Calculated properties

formula	space group	method	remark	formation energy from the elements [eV atom⁻¹]
TaTiMo2	#12	DFT-HSE06	-	-0.05
MoNi6Zn	#123	DFT (LDA)	doubtful: it includes the strain energy of another functional's geometry	-0.17